1. Ag₂PdO₂ in No. 71, +1.2% biaxial strain in the (001) plane: PBE first-shell Pd bond distance (max.) 2.065 Å, out-of-plane strain normal to (001) -1.563 %
2. HfVSe₄ in No. 10, at 4 GPa: PBE+D3(BJ) DOS near E_F (about ±0.2 eV) 0.451 states/eV per atom, spin polarisation in the vicinity of the Fermi level 53.99 %, maximum local spin moment 1.118 μB
3. Mn₂Au₃Ni₃ in No. 115: PBE total magnetic moment per atom 1.2 μ_B/atom
4. HfZrGe₂Se₈ in No. 21, at 4 GPa: WC DOS near E_F (about ±0.4 eV) 0.547 states/eV per atom